Simulation summary

[optB88-vdW+SOC] LuIrCoIn (F-43m): density of states within about 0.2 eV of the Fermi level = 0.463 states/eV per atom